| formula | symmetry | system | functional | remark | isotropic ⁹¹Zr hyperfine coupling a [MHz] |
|---|---|---|---|---|---|
| monoclinic ZrO₂ | P2₁/c, No. 14 | As_{O} defect, charge +2, spin 1/2, on the O site with 3 Zr at a mean 2.09 Å, about C1 symmetry, nucleus: Zr with 6 O at 2.05 to 2.21 Å and 1 As at 2.58 Å, 2.58 Å from the atom with the most spin | r²SCAN on HSE06 geometries | this charge is never the stable one; the isotropic part is numerically unsure by about 3 MHz; the isotropic part lacks core polarization; in a test radical the isotropic part was over 25% off the all-electron value | -6.60 |